Calculated properties

Task: estimate the PBEsol (partly with r²SCAN force constants) + T-matrix and Boltzmann transport result for a Li_Si center in 4H-silicon carbide (4H polytype, quasi-cubic (k) Si site, charge -3, no free-carrier scattering, 1e20 defects/cm³, 300 K, relaxation-time approximation) (remark: the same calculation in r2SCAN missed its lab check on dopants that give free carriers; the defect's scattering is probably a little low).
Answer: phonon frequency (below which 50% of the heat is carried) 3.8 THz and phonon mean free path (below which 50% of the heat is carried) 900 nm